DFT results

- yttrium silver indium telluride (Y2AgInTe4) [R3m], (10-17) surface plane: r²SCAN+rVV10 surface energy σ 0.45 J m-2
- GaNaP2Si7 [P21/m], temperature: 300: Boltzmann equation in r²SCAN mean κ_lat at T = 300 K obtained by solving the phonon Boltzmann equation with r2SCAN force constants 8.21 W/mK, κ_lat along the lowest-conductivity axis (T = 300 K, r²SCAN) 2.24 W/mK, κph anisotropy (most conductive over least conductive direction) at T = 300 K in r2SCAN 5.8, mean fractional phonon linewidth ⟨Γ/ω⟩ at T = 300 K from r²SCAN 0.8 %, off-diagonal fraction κOD/κL at 300 K (BTE, r2SCAN) 3.38 %